First-principles data

## Al2VO4 (P4122)
the spin-polarised Bethe-Salpeter equation (on G0W0's levels from HSE06) results
energy of the lowest d-d exciton by the Bethe-Salpeter equation: 1.52 eV